Calculated properties

r²SCAN gives LaSi2TaO8 (space group I-4m2, #119) (remark: doubtful) a CBM effective mass of 2.41 m_e.
vdW-DF2 gives Ba2SrAs2 (space group P-3m1) a CBM effective mass of 0.16 m_e.
r²SCAN predicts that CsAsN2 (space group Fd-3m, #227) has a CBM effective mass of 0.18 m_e.
r²SCAN predicts that BaSrGe2O6 (space group Fm-3m) has a CBM effective mass of 0.12 m_e.
BLYP predicts that CdZn3Sn2O8 (space group R-3m, #166) has a CBM effective mass of 0.18 m_e.
OFR2 predicts that Ge2Bi2S2Te3 (space group R3m) has a CBM effective mass of 0.24 m_e.
PBEsol+D3 gives RbInO2 (space group R-3m) a CBM effective mass of 0.27 m_e.
rSCAN gives Cd3ZnTeS3 (space group Pmm2) a CBM effective mass of 0.13 m_e.
r²SCAN predicts that MgGa2As2O7 (space group R32, #155) has a CBM effective mass of 1.64 m_e.
GGA-PBEsol predicts that KIrS2 (space group P63/mmc, #194) has a CBM effective mass of 0.40 m_e.
HSE06 predicts that Cu2CaSnSSe3 (space group Cm, #8) has a CBM effective mass of 0.20 m_e.
GGA-PBEsol predicts that Na2CuTaS4 (space group I-42m) has a CBM effective mass of 0.76 m_e.